Simulation summary

HfZrSi$_{2}$ (space group P2$_{1}$/m) by PET-MAD-S 1.6 (machine-learned potential) -> bulk elastic modulus 135 GPa
Al$_{2}$NP (space group R$\bar{3}$m) by MACE-MPA-0 (machine-learned potential) -> bulk elastic modulus 115 GPa
In4PN3 (space group P-43m) by MACE-MPA-0+D3(BJ) (machine-learned potential) -> bulk elastic modulus 114 GPa
NiIr (space group P4/mmm) by PET-OMat-S (machine-learned potential) -> bulk elastic modulus 266 GPa
NbAg$_{3}$O$_{4}$ (space group C2/c) by MACE-MPA-0 (machine-learned potential) -> bulk elastic modulus 36 GPa
B2 ZnTi (space group Pm-3m) by GGA-PBEsol -> bulk elastic modulus 127 GPa
Au by PET-OMat-S (machine-learned potential) -> bulk elastic modulus 131 GPa; vs observed: bulk modulus = 173.2 GPa (298 K, isothermal)
Cu$_{3}$Pd$_{7}$ (space group C2) by PET-OMat-S (machine-learned potential) -> bulk elastic modulus 154 GPa
CsGeBrCl$_{2}$ (space group P4/mmm) by PET-OMat-S (machine-learned potential) -> bulk elastic modulus 25 GPa
BSbO4 (space group I-4) by GGA-PBEsol -> bulk elastic modulus 35 GPa
rock salt TaC (space group Fm$\bar{3}$m) by r2SCAN meta-GGA -> bulk elastic modulus 340 GPa; vs observed: bulk modulus = 330 GPa
TaOTe (space group Cmmm) by GGA-PBE -> bulk elastic modulus 132 GPa